Calculated properties

Formula	Symmetry	System	Method	Remark	Result
monolayer GaSe-type AlSe on a polar α-In$_2$Se$_3$-type Ga$_2$Se$_3$ monolayer	-	1×1-on-1×1 cell matching, polar layer strained to fit, polarization pointing away from the AlSe overlayer (GaSe type) on its sixfold side	rev-vdW-DF2	not checked against measurements	valence band offset (GaSe-type AlSe's edge minus the polar layer's) 0.068 eV; valence band edge of GaSe-type AlSe relative to the vacuum below the polar layer -4.883 eV; conduction band offset (GaSe-type AlSe's edge minus the polar layer's) 0.946 eV; conduction band edge of GaSe-type AlSe relative to the vacuum below the polar layer -2.987 eV
amorphous ternary oxide containing indium and gallium in a mole ratio of 1 to 1	-	O atom (bonded to 1 In and 2 Ga; 3.46 Å from the defect) at interstitial H (charge -1; as a hydroxyl; nearest metals Ga at 2.3 Å, In at 2.6 Å, In at 2.7 Å, Ga at 2.7 Å and Ga at 2.7 Å)	LAK on r2SCAN geometries	such values missed their lab check; a learned potential made the glass; metals trap two of the electrons, and in HSE06 such forms are almost never as stable as charge +1; includes a lasting rearrangement of the glass	¹⁷O NMR quadrupolar coupling parameter C_Q 4.81 MHz
amorphous phase of In-Ga-Zn-O with 1:3:6 cation stoichiometry	-	O atom (bonded to 1 In and 2 Ga at 1.83 to 2.25 Å), quenched, defect-free, sample ID 5	HSE06 on r2SCAN geometries	such values missed their lab check; a learned potential made the glass	¹⁷O NMR quadrupolar coupling parameter C_Q 5.06 MHz
H_i close to the Ge(001)–HfO$_2$ boundary	-	0.2 Å into the Ge from interface 1, the upper (001) face of Ge against HfO2, bonded to 1 O at charge +1, bonded to 1 O at charge -1, Fermi level at the VBM of Ge, against H2 molecules	HISS	one site in one model; the H stays a proton, with its electrons on the stack's own atoms; not checked against measurements	defect formation energy E$_f$ for q = -1 0.57 eV
reactant complex of the gas-phase ligand exchange CoCl2 + SiH3N(CH3)2 → Co(N(CH3)2)Cl + SiH3Cl	-	quartet state	r2SCAN-D4//ωB97X-D3(BJ)	not checked against measurements	ΔH_298 with respect to the isolated reactants -116.1 kJ/mol
MgZnO$_2$ (magnesium zinc oxide)	Pmc2$_1$, orthorhombic	lead-for-zinc substitution, alloy with an ordered atomic arrangement	hybrid DFT (HSE06)	-	zero-phonon energy for hole capture at a centre of charge 0 2.09 eV; relaxation energy E$_{rel}$ (hole capture, initial charge 0) 0.86 eV; average phonon energy for hole capture in charge state 0 57 meV; lower limit of the Huang-Rhys parameter for hole capture at q = 0 15.3; classical barrier for nonradiative hole capture in charge state 0 0.44 eV; photoluminescence peak energy for radiative recombination of a valence-band hole with the defect in charge state 0 1.23 eV
Zn4SeS3	P-43m	Er on Zn's site, an ordered alloy, with the pure elements as reservoirs	r2SCAN with HSE06 band edges	the guest's 4f shell is frozen; not checked against measurements	midgap formation energy -1.87 eV; defect charge state q (E$_F$ at midgap) 1 e
amorphous phase of InGaZnO$_4$ (3 K/ps quench)	-	Ga atom (bonded to 4 O; 2.64 Å from the defect) at interstitial H (charge -1; as H on metal; nearest metals Ga at 1.8 Å, In at 1.9 Å, Ga at 2.6 Å, In at 2.8 Å and Zn at 3.5 Å)	DFT (r2SCAN)	not checked against measurements; a learned potential made the glass; usually not the lowest form at this charge; includes a lasting rearrangement of the glass; without the cell's charged background, about 0.2 eV higher per unit of positive charge; with the core hole its sign may differ	initial-state ΔBE(Ga 1s) vs. the Ga mean in the defect-free film 0.17 eV; initial-state Ga 1s core-level binding energy shift relative to the same atom in the defect-free structure -0.05 eV
initially bare rutile GeO2(110), after replacing 8.4 O per nm² by S	-	1.07 nm² supercell	r2SCAN+rVV10	a rebuilt layer, which a real surface needn't reach; sensitive to the slab's thickness	number of broken back bonds per cell 2
iodine transfer from cyclo[CH(SiI$_3$)CHCHCHCH]* to the mixed Mo–Si-terminated tetragonal MoSi$_2$(110) surface, giving cyclo[CH(SiI$_2$)CHCHCHCH]* + I*	-	-	RPBE//rev-vdW-DF2	not checked against measurements	reaction energy for separately adsorbed reactants and products -0.94 eV
H$_2$O$_2$(ads) → OOH(ads) + H(ads) on Rh(111) at a Cl precoverage of 6.0 nm⁻²	-	supercell area of 1.01 nm²	optB88-vdW//rev-vdW-DF2	the same calculation in rev-vdW-DF2 missed its lab check on clean surfaces' barriers; an adsorbed state may be short-lived	activation barrier relative to the adsorbed reactant 0.77 eV; E$_{TS}$ − E(separately adsorbed products) 0.38 eV
initially adsorbate-free monoclinic ZrO$_2$(001) (restructured, HBr uptake of 2.8 molecules nm⁻²)	-	reaction HBr(g) → HBr(surface, split or whole), 1.07 nm² supercell	r2SCAN+rVV10	not checked against measurements; a rebuilt layer, which a real surface needn't reach	mean ΔE$_{rxn}$ from zero up to this coverage -2.19 eV; mean energy change of the reaction on going from 0.9 nm⁻² to this coverage -1.84 eV